{"formula": "Cl diffusion along the Σ13 (431)[-111] symmetric tilt grain boundary in fcc Cu", "xc": "RPBE", "remark": "the same calculation in r2SCAN missed its lab check", "E_m of the substitutional Cl–Cu vacancy pair along [-111] [eV]": 1.11, "E_m of the substitutional Cl–Cu vacancy pair along [2-57] [eV]": 1.11, "Cl interstitial(cy) migration barrier along [2-57] [eV]": 1.40}